First-principles data

rev-vdW-DF2 gives the BBB adsorbate on Ru(10-15) a minimum adsorbate–surface B–Ru distance of 2.09 Å and an adsorbate B–B bond length of 1.70 Å.